Task: estimate the r2SCAN+rVV10 result for ZnBeTe2 (I-42d).
Answer: energy change ΔE on separating out solid tellurium 0.90 eV per Te atom and weight loss as tellurium in the first decomposition step 38.7 %

Q: What does r2SCAN+rVV10 give for Ba2SiTe4 (P2_1/m) (remark: the crystal is unstable)?
A: The energy change ΔE on separating out solid tellurium is 0.05 eV per Te atom.

Q: What does r2SCAN+rVV10 give for chalcopyrite silver gallium ditelluride?
A: The energy change ΔE on separating out solid tellurium is 0.37 eV per Te atom and the weight loss as tellurium in the first decomposition step is 29.5 %.